At the DFT (r2SCAN) level, the BeZnGa₂As₂Te₂(010) surface [#17] shows a surface energy of 0.61 J/m^2.
At the a learned potential, on a structure that the potential relaxed and DFT didn't level, KNi₂SiAs [#129] shows a volume after relaxation with a machine-learning interatomic potential instead of DFT of 18.77 Å³/atom, a ΔE_f with both energy and relaxation from an ML potential instead of DFT of -0.259 eV/atom and a MLIP energy above competing phases (MLIP-relaxed structure, no DFT relaxation) of 280 meV atom⁻¹.
According to r2SCAN+rVV10, Li2ZnSiSe4 [Pmn21] has a bulk modulus B_0 of 42 GPa.
At the DFT (r2SCAN) level, intermetallic MgPd₄ [#87] shows a mass density of 9.87 g/cm³, a decomposition energy (negative if stable) of 1 meV atom⁻¹, a cohesive energy (E_coh) of 4.01 eV/atom and a density of states at the Fermi energy of 0.99 per eV per atom.
According to r2SCAN+rVV10, the ordered Sn₀.₅Ge₀.₅Se₂(101) surface [#82] has a surface energy of 0.50 J/m^2.
At the DFT (r2SCAN) level, Sr₅MgAl₂(BO₃)₆ [#148] shows an ion-clamped dielectric constant (r²SCAN) of 3.02.
According to DFT (r2SCAN), GaSiAsSe [#160] has a bulk modulus B_0 of 25 GPa.
According to r2SCAN+U, Pr2NiO4 [Cmce] (remark: 4f moments left out) has a net spin moment of 0.00 μ_B/atom.
According to DFT (r2SCAN), Zn₃Al₆SiP₄Se₈ [#82] has a net spin moment of 0.00 μ_B/atom.
According to DFT (r2SCAN), intermetallic YHf₃TiRu₅ [#160] has a cell volume per atom of 16.9 Å³/atom.
At the DFT (r2SCAN) level, intermetallic RuBe₅ [#216] shows a bulk modulus B_0 of 168 GPa.
According to optB86b-vdW, ordered Rb₀.₂₅K₀.₇₅CuSe [#164] has a net spin moment of 0.00 μ_B/atom.
According to DFT (r2SCAN), NiHf₁₁O₂₄ (nickel hafnium oxide) [#2] has a mass density of 9.76 g/cm³, a decomposition energy (negative if stable) of 50 meV atom⁻¹ and a cohesive energy (E_coh) of 7.48 eV/atom.
At the r2SCAN+rVV10 level, a (111)-oriented surface of CaHg₂Cd₃F₁₂ (calcium mercury cadmium fluoride) [#25] shows a surface energy of 0.71 J/m^2.
At the DFT (r2SCAN) level, Zr₃₂WAl₁₅C₁₆ (zirconium tungsten aluminum carbide) [#194] (remark: the magnetic order is undecided) shows a net spin moment of 0.02 μ_B/atom.
At the an optimally tuned hybrid (PBE-based, with a spin-orbit correction) level, chalcopyrite AgInSe₂ [#122] shows a calculated energy difference ΔE_g between the smallest direct and fundamental band gaps using the optimally tuned (OT) hybrid of 0.00 eV.
At the DFT (r2SCAN) level, LuHf2TaC4 [R-3m] shows a bulk modulus B_0 of 234 GPa.
At the r2SCAN+rVV10 level, half-Heusler HfNiSn [F-43m] shows a formation energy per atom of -0.70 eV/atom.
At the DFT (r2SCAN) level, Mn₂Fe₂BAs₂ [#87] shows a cell volume per atom of 12.6 Å³/atom.
According to RPA, on RPBE's structures, the ordered PtGe₀.₅Si₀.₅(001) surface [#11] (sites: 2) has a H adsorption energy (RPA) of -0.20 eV, an adsorption energy of CO in the random phase approximation of -0.58 eV and an E_ads(H) − E_ads(CO) (RPA) of 0.39 eV.
At the r2SCANh level, La4Mo6O23Te [P1] shows a net spin moment of 0.00 μ_B/atom.
According to r2SCAN+rVV10, SnTe (tin telluride) [#62] has a net spin moment of 0.00 μ_B/atom.
At the r2SCAN+rVV10 level, Al₅As₃Se₃ [#8] shows a net spin moment of 0.00 μ_B/atom.
At the DFT (r2SCAN) level, Y12ScMg45 [R-3m] shows a mass density of 2.54 g/cm³, a decomposition energy (negative if stable) of 21 meV atom⁻¹, a cohesive energy (E_coh) of 2.32 eV/atom and a density of states at the Fermi energy of 0.66 per eV per atom.